{"compound": "ScPdIn", "space_group": "P-62m, no. 189", "method": "r2SCAN", "total magnetic moment per atom [Bohr magnetons per atom]": 0.0}
{"compound": "ZnAl2O4", "space_group": "R-3, no. 148", "method": "r2SCAN0", "total magnetic moment per atom [Bohr magnetons per atom]": 0.0}